formula & case & method & remark & activation energy for reaction out of the adsorbed state from the Arrhenius equation at 400 °C [eV] & log10 of the frequency factor for reaction of the adsorbed molecule in s⁻¹ at 400 °C & log k (base 10, k in s⁻¹) for the surface reaction from the adsorbed state at 400 °C & lg(k$_{rev}$/s⁻¹), T = 400 °C & log10 of the forward turnover frequency in s⁻¹ at 400 °C, neglecting the reverse reaction \\
\hline
dried amorphous SiO$_2$ surface exposing strained Si sites (free OH density 1.4 nm⁻²) & reaction MoCl5 → MoCl4* + Cl* at a full inhibitor layer of aniline (bound by aniline → C6H6N* + H*; 1.4 per nm²), 1.45 nm² cell, gas at 10 Pa & transition-state theory on r2SCAN+rVV10 & not checked against measurements; one patch of a glass that a learned potential made; the slab has a lower form; with estimated vibrations & 1.55 & 13.2 & 1.6 & 3.5 & -4.1 \\